Computed values

| Compound | System | Theory | Remark | Core-level Ge 3d5/2 binding energy (from the vacuum level of the adsorbate-free surface, calibrated to one measured line) [eV] | Core-level Ge 3d5/2 binding-energy shift (relative to the substrate's own line) [eV] |
|---|---|---|---|---|---|
| bare Ge(100), with buckled dimers (p(2×2)) | surface Ge atom (bonded to 3 Ge, and to N of the adsorbate; 0.6 Å below the adsorbate-free surface's top heavy atom) beside intact adsorbed HNMe2, coverage 0.78 per nm² | HSE06 ΔSCF on r²SCAN+rVV10 geometries | a 3p hole stands in for the 3d one | 34.22 | 0.40 |